Calculated properties

Task: estimate the LAK on r²SCAN geometries result for an H atom (neighbours Zn at 1.53 Å (which has 2 O); nearest O at 2.53 and 2.85 Å) at an O vacancy holding one H (charge 0; as H on metal; the missing O was bonded to 1 Ga and 2 Zn; nearest metals Zn at 1.8 Å, Ga at 1.9 Å, Zn at 2.0 Å, Zn at 2.7 Å and Zn at 3.3 Å) in InGaZnO4 in the amorphous state (remark: a learned potential made the glass; it may ionize in a larger cell; this form is never the stable one in HSE06).
Answer: s-projected atomic spin population (PAW sphere) 0.038 electrons